Computed values

compound & symmetry & method & calculated band gap [eV] \\
\hline
HfSn2S6 & P-3m1 & HSE06 & 2.02 \\